Simulation summary

[rev-vdW-DF2//r²SCAN+rVV10] clean Si(001)-2×1, with its top layer of Sb, neutral S atom on Si's site, 2.36 nm² cell (remark: r2SCAN+rVV10 missed its lab check; may include the trapping of the dopant's carrier): E_seg, 9th → 4th layer, under a dimer row (negative if favorable) = 0.08 eV, E(layer 6) − E(layer 9) = -0.02 eV